Simulation summary

With PBEsol, with the gap widened to HSE06's, we obtain for 3C-SiC (F-43m) an electronic part of the relative permittivity after widening the bandgap to that of HSE06 of 6.3 and a static relative permittivity ε_r with the bandgap opened to match HSE06 of 9.6.